Comparing methods with experiment: density

sørensenite (Na4Be2SnSi6O18·2H2O): calculated: DFT (r2SCAN) 2.94 g/cm³ | expt.: 2.9 g/cm³ (sorensenite, single crystal, calculated from X-ray cell)
tiemannite (HgSe): calculated: PBE+D3(BJ) 7.895 g/cm³; DFT-PBE 7.553 g/cm³; HSEsol 8.19 g/cm³; DFT (LDA) 8.238 g/cm³; vdW-DF3-opt2 7.8 g/cm³; DFT (r2SCAN) 7.818 g/cm³; r2SCAN+D4 7.95 g/cm³; DFT-PBEsol 7.999 g/cm³ | expt.: 8.25 g/cm³ (sphalerite); 8.266 g/cm³ (tiemannite); 8.24 g/cm³ (tiemannite, calculated from X-ray cell); 8.21 g/cm³ (cubic, 298 K)
NaAsS2 (P21/c): calculated: DFT (r2SCAN) 2.84 g/cm³; r2SCANh 2.85 g/cm³; DFT-PBE 2.72 g/cm³; r2SCAN+rVV10 2.96 g/cm³; derived from the RPA on the volume (on PBEsol's orbitals) 2.92 g/cm³ | expt.: 2.86 g/cm³ (monoclinic, directly measured density)
brucite-type Mn(OH)2: calculated: r2SCAN+U+rVV10 3.38 g/cm³; DFT (r2SCAN) 3.33 g/cm³; r2SCAN+U 3.29 g/cm³; r2SCAN+rVV10 3.41 g/cm³ | expt.: 3.258 g/cm³ (pyrochroite, 291 K, specific gravity)